Computed values

LAK on r2SCAN geometries gives an O atom (bonded to 2 In and 1 Ga at 1.83 to 2.20 Å) in amorphous In-Ga-Zn-O (In:Ga:Zn = 3:2:1) (pristine, quenched model 8) (remark: such values missed their lab check; a learned potential made the glass) a quadrupole coupling C_Q of ¹⁷O of 4.18 MHz.
rev-vdW-DF2 predicts that the reaction MoCp(CO)2(NO)* → MoCp(CO)2* + NO* on Mo(110) precovered with 4.6 NH per nm² (slab area 1.75 × 10⁻¹⁴ cm² per cell) (remark: this method missed its lab check on clean surfaces' barriers; an adsorbed state may be short-lived; the saddle has no imaginary mode on a rigid slab; a lower path, on which other bonds change too, may exist) has an activation barrier from the adsorbed reactant of 0.76 eV.
r2SCAN+rVV10//rev-vdW-DF2 predicts that the reaction Si(CH3)3(N(C(CH3)(NCH(CH3)2))(CH(CH3)2))* → Si(CH3)2(N(C(CH3)(NCH(CH3)2))(CH(CH3)2))* + CH3* on Co(0001) (remark: the same calculation in rev-vdW-DF2 missed its lab check; its magnetic state may differ from rev-vdW-DF2's) has an activation barrier from the adsorbed reactant of 1.17 eV and an energy of the transition state relative to the gas-phase reactant of 0.00 eV.
HISS gives the F-for-O substitution in amorphous Ga-Zn oxide with 2 Ga to every 1 Zn (O site, d(O–Ga) = 1.84, 1.88 Å and d(O–Zn) = 1.96 Å in the pristine structure, EF = E_CBM, chemical potentials from ½F₂ and ½O₂) (remark: a learned potential made the glass; not checked against measurements; one site in one model) a formation energy (charge -1) of 0.50 eV.
r²SCAN gives tetragonal niobium trialuminide in I4/mmm (D0₂₂, [001] uniaxial-stress tension (transverse and shear stresses zero)) a stiffness of the softest long-wavelength acoustic wave (at 12.5% tensile strain) of 46.2 GPa and a stiffness of the softest long-wavelength acoustic wave (at 15% tensile strain) of 38.2 GPa.
finite-field PBEsol predicts that those unreacted O-H bonds that were held in place (6 per cell) around the step O-MoCl3(OH)* + H2O → O-MoCl2(OH)2* + HCl (earlier: MoCl5 binds at O-H and loses Cl as HCl, then H2O replaces the grafted group's Cl with OH, releasing HCl) on α-cristobalite SiO₂(101) surface with 4.9 single silanol groups per nm² (computational cell 1.6 nm² in area) (remark: not checked against measurements; the product may have lower forms; each bond is taken as a local mode) has a summed infrared intensity of their stretches (after the step, field normal to the surface) of 264 km/mol.
r²SCAN predicts that a free-standing 0.68 nm thick (11-20) film of Ru in P63/mmc (5 atomic layers, with 5 O atoms/nm² adsorbed in an ordered layer on the top face) (remark: magnetic here, unlike the bulk, perhaps spuriously; functionals differ widely on its moments) has a density of states at the Fermi level (per atom of the conductor) of 0.974 states/(eV atom).
PBEsol on r2SCAN geometries predicts that Sn migration by the vacancy mechanism in Ru2Al3 in I4/mmm (on Al's site, paired with a vacancy of Al) (remark: not checked against measurements) has a solute-vacancy binding energy (positive if they attract) of 0.44 eV.
PBEsol on r2SCAN geometries predicts that an Ge atom occupying an Ru site in amorphous Ru₈₀P₂₀ (mean value over the sites sampled) (remark: not checked against measurements; a learned potential made the glass) has a substitution energy (against bulk Ge and bulk Ru) of -0.55 eV.
(RPA+rSE)@PBEsol//r2SCAN+rVV10 gives the reaction HF(g) → HF(surface, split or whole) on initially bare α-Al₂O₃(11̄02) slab carrying 12.3 adsorbed HF per nm² (periodic surface cell, 1.22 nm² in area) (remark: not checked against measurements; a rebuilt layer, which a real surface needn't reach) a mean reaction energy (from zero up to this coverage) of -1.70 eV.
GGA-PBEsol predicts that orthorhombic SnAg₃ in Pmmn (D0a structure, axes b < c < a) has a lattice constant a of 5.950 Å, a lattice constant b of 4.762 Å and a lattice constant c of 5.133 Å. When SnAg3 (Pmmn) is measured, a = 2.99, c = 4.81 Å (on the paper's own axes).
ωB97X-D3(BJ) predicts that gaseous Si(CH3)2(OCH3)2 has a dipole moment of 0.35 D.
ωB97X-D3(BJ) gives SiH₂(N(CH₃)₂)(OCH₃) + CH₃OH → SiH(N(CH₃)₂)(OCH₃)₂ + H₂ (gas phase) an activation entropy at 298 K and 1 bar (from separated reactants, singlet path) of -173.9 J/(mol K) and a zero-point contribution to the activation enthalpy (from separated reactants, singlet path) of -3.8 kJ/mol.
PBEsol on r2SCAN geometries gives vacancy-assisted Ti migration in cubic nickel disilicide in Fm3̄m (substitutional on the Ni site, paired with a Ni vacancy, chemical potentials limited by the elemental phases or spontaneous vacancy formation, competing compounds neglected) (remark: the same calculation in r2SCAN missed its lab check; an upper bound; diffusion in real samples may be far faster) an activation energy of diffusion with equilibrium vacancies (Ni-rich) of 3.71 eV and an activation energy of diffusion with equilibrium vacancies (Si-rich) of 2.36 eV.
r²SCAN predicts that Cu at the Σ5 (210)[001] symmetric tilt grain boundary in bcc W (substituting for W 1.0 Å from the boundary plane, one solute atom per 0.90 nm²) (remark: this method missed its lab check) has a segregation energy from a substitutional site in bulk W (negative if bound) of -0.96 eV.
ωB97X-D3(BJ) (ωB97X-V for some structures) gives the product complex of the gas-phase oxygen transfer Ru(cymene) + N2O → RuO(cymene) + N2 (triplet; cymene: p-cymene) an entropy at 298 K and 1 bar relative to the separated reactants of -138.0 J/(mol K).